Simulation summary

## NiAg2CuO4 (No. 10), -0.5% biaxial strain in the (001) plane
r²SCAN results
maximum first-shell bond length around silver: 2.087 angstrom
perpendicular strain ε⊥ along the (001) normal: 0.240 %

## Li2AgAsSeS3 (No. 8), -1.2% biaxial strain in the (100) plane
HSE06 results
maximum first-shell bond length around silver: 2.693 angstrom
perpendicular strain ε⊥ along the (100) normal: 0.900 %

## Co9AgCu2 (No. 2), -1% biaxial strain in the (001) plane
PBEsol results
maximum first-shell bond length around silver: 2.578 angstrom
perpendicular strain ε⊥ along the (001) normal: 1.162 %

## Ag2CdZn3Ga2S8 (No. 1), at 2 GPa
HSE06 results
maximum first-shell bond length around silver: 2.549 angstrom
volumetric change: -2.608 %

## Ag4C4N4Te3S (No. 6), +1.5% biaxial strain in the (001) plane
PBEsol results
maximum first-shell bond length around silver: 2.177 angstrom
perpendicular strain ε⊥ along the (001) normal: 0.048 %

## NbW2AgAl5 (C2), +0.5% biaxial strain in the (100) plane
r²SCAN results
maximum first-shell bond length around silver: 3.032 angstrom
perpendicular strain ε⊥ along the (100) normal: -0.525 %

## Mo16AgAu (No. 12), +1.6% uniaxial strain along [100]
r²SCAN results
maximum first-shell bond length around silver: 3.250 angstrom
mean ε_trans: -0.613 %

## Ru4Cu3Ag2 (Imm2), at 8 GPa
r²SCAN results
maximum first-shell bond length around silver: 2.798 angstrom
volumetric change: -3.537 %

## La2Pt3Ag3 (No. 38)
r²SCAN results
maximum first-shell bond length around silver: 3.563 angstrom

## CsAgAu2Se2 (No. 12), +1.6% biaxial strain in the (001) plane
HSE06 results
maximum first-shell bond length around silver: 2.524 angstrom
perpendicular strain ε⊥ along the (001) normal: -2.847 %

## Ag4Cd2SnGeS8 (No. 6), at 3 GPa
r²SCAN results
maximum first-shell bond length around silver: 2.545 angstrom
volumetric change: -4.668 %

## V4AgAuS8 (Cm), at 4.5 GPa
r²SCAN results
maximum first-shell bond length around silver: 2.289 angstrom
volumetric change: -5.752 %

## Ag9Cu3Sn4 (Pm), -3% biaxial strain in the (010) plane
r²SCAN results
maximum first-shell bond length around silver: 3.066 angstrom
perpendicular strain ε⊥ along the (010) normal: 3.361 %

## CuAg3Mo2Te8 (F222), -1% biaxial strain in the (010) plane
r²SCAN+rVV10 results
maximum first-shell bond length around silver: 3.008 angstrom
perpendicular strain ε⊥ along the (010) normal: 0.631 %

## La6AgAuO12 (No. 12), -1.5% biaxial strain in the (001) plane
HSE06 results
maximum first-shell bond length around silver: 1.981 angstrom
perpendicular strain ε⊥ along the (001) normal: 1.708 %

## Au8Ag3 (No. 12), +3% biaxial strain in the (001) plane
r²SCAN results
maximum first-shell bond length around silver: 2.999 angstrom
perpendicular strain ε⊥ along the (001) normal: -4.391 %

## Ag2SiO3 (P212121)
r²SCAN results
maximum first-shell bond length around silver: 2.902 angstrom

## Ag4SiGeS6 (No. 8), at 4 GPa
r²SCAN results
maximum first-shell bond length around silver: 2.660 angstrom
volumetric change: -7.231 %

## C6H14AgN4O12 (P-1), -1% biaxial strain in the (001) plane
r²SCAN+D3(BJ) results
maximum first-shell bond length around silver: 2.170 angstrom
perpendicular strain ε⊥ along the (001) normal: 0.909 %

## AgC4N3 (No. 46), -0.8% biaxial strain in the (010) plane
r²SCAN+D3(BJ) results
maximum first-shell bond length around silver: 2.229 angstrom
perpendicular strain ε⊥ along the (010) normal: 1.804 %

## CuAgCdGeSe2Te2 (P1), +2% uniaxial strain along [010]
r²SCAN results
maximum first-shell bond length around silver: 2.768 angstrom
mean ε_trans: -0.794 %

## MnAu6Ag2 (C2/m), +2.4% biaxial strain in the (100) plane
r²SCAN results
maximum first-shell bond length around silver: 3.030 angstrom
perpendicular strain ε⊥ along the (100) normal: -2.509 %

## AgAlS2 (No. 33), +3% uniaxial strain along [001]
HSE06 results
maximum first-shell bond length around silver: 2.615 angstrom
mean ε_trans: -0.931 %

## AgTiSnS4 (No. 74)
r²SCAN results
maximum first-shell bond length around silver: 2.523 angstrom